the elementary step cyclo[C(CHC)CHCHCHCHCH]* + O* -> cyclo[C(CHC)CHCCHCHCH]* + OH* on the Ru(0001) surface was studied in harmonic transition-state theory on r²SCAN+rVV10//rev-vdW-DF2 (remark: the same calculation in rev-vdW-DF2 missed its lab check on barriers), where its log10 of the site-normalized forward rate constant in s⁻¹ at unit coverages, 200 °C equals -5.5, its log10 of the site-normalized forward rate constant in s⁻¹ at unit coverages, 300 °C equals -2.2, its log10 of the site-normalized forward rate constant in s⁻¹ at unit coverages, 400 °C equals 0.1 and its log10 kb (s⁻¹ per site, unit coverages) at 300 °C equals 6.5.